Calculated properties

wurtzite GaN in P63mc, interstitial Pd by r2SCAN (remark: the spin is unsure; a lower state may be missing) → μ_Pd in the PAW sphere at defect charge state q = +1 0.32 μ_B